We ran hybrid DFT (HSE06) on MoWTe<sub>2</sub>Se<sub>2</sub> (P-6m2) and found that its calculated band-gap energy is 0.6 eV.

When AuRbCsI (R3m) is calculated with hybrid DFT (HSE06), the calculated band-gap energy is 3.4 eV.

We ran hybrid DFT (HSE06) on SnCrSeF<sub>2</sub> (P4/mmm) and found that its calculated band-gap energy is 0.0 eV.

When Na<sub>3</sub>ScRh<sub>2</sub>O<sub>6</sub> (sodium scandium rhodium oxide) (#12) is calculated with DFT (r2SCAN), the calculated band-gap energy is 1.9 eV.